Computed values

We ran HSE06 on an H atom in an interstitial position near the boundary between monoclinic HfO2(001) and amorphous SiO2 (distance to interface 2 = 3.4 Å, in a-SiO2, CN(O) = 1 at q = +1, CN(Si) = 1 at q = -1) (remark: one site in one model; a metastable level; this method missed its lab check) and found that its height of the 0/-1 charge-state transition level above the valence band maximum of monoclinic HfO2 is 2.60 eV, its (0/-1) charge-state transition energy measured downward from the bottom of the monoclinic HfO2 conduction band is 3.09 eV, its defect level (0/-1) above E_V of a-SiO2 is 3.20 eV and its (0/-1) charge transition level below the CBM of amorphous SiO2 is 4.27 eV.